DFT results

cubic germanium (Fd-3m, no. 227), strained along the (100) plane normal, no lateral cell relaxation by DFT-r2SCAN => d(Ge–Ge) (most elongated Ge–Ge bond, tensile strain ε = 0%) 2.460 Å, d(Ge–Ge) (most elongated Ge–Ge bond, tensile strain ε = 1.2%) 2.470 Å, d(Ge–Ge) (most elongated Ge–Ge bond, tensile strain ε = 3%) 2.485 Å, d(Ge–Ge) (most elongated Ge–Ge bond, tensile strain ε = 6%) 2.510 Å, d(Ge–Ge) (most elongated Ge–Ge bond, tensile strain ε = 9%) 2.536 Å, d(Ge–Ge) (most elongated Ge–Ge bond, tensile strain ε = 12%) 2.562 Å